DFT results

gaseous YF⁻ (doublet, anion of: yttrium monofluoride) was studied in ωB97X-D3(BJ) (remark: more diffuse functions might bind the anion more), where its interatomic distance d(Y-F) equals 1.992 Å.